NiAs-type MoN (space group P6$_3$/mmc), +2.25% axial strain along [0001] at fixed cross-section by DFT-PBEsol → calculated E$_g$ 0.00 eV [experiment: unstrained MoN (hexagonal, ordered, P63mc): band gap = 0 eV (a metal, no gap)]
HfB (space group Fm-3m), on the lattice of HfC by optB88-vdW → calculated E$_g$ 0.00 eV [experiment: unstrained HfB (cubic, Fm-3m): band gap = 0 eV (a metal, no gap)]
YSc$_4$N$_5$ (space group I4/m), ε$_{biax}$ = +1% in the (110) plane by DFT (LDA) → calculated E$_g$ 0.00 eV
ordered Sn$_{0.25}$Ge$_{0.25}$Si$_{0.5}$O$_2$ (space group Imm2), ε$_{biax}$ = +1% in the (010) plane by DFT-HSE06 → calculated E$_g$ 4.27 eV
BaAl$_2$HfO$_6$ (space group R32) by DFT-HSE06 → calculated E$_g$ 4.72 eV
ScGa$_3$Al$_2$N$_6$ (space group P3m1), pressure: 4 GPa by HSE03 → calculated E$_g$ 3.65 eV
ordered Mg$_{0.5}$Zn$_{0.5}$O (space group Pmma), ε$_{biax}$ = -2% in the (100) plane by HSE06@PBE → calculated E$_g$ 3.49 eV [experiment: Mg0.5Zn0.5O (alloy): band gap = 4.5 eV (film)]
AlTaO$_4$ (space group P$\bar{4}$m2), pressure: 3 GPa by HSE06@PBE → calculated E$_g$ 5.08 eV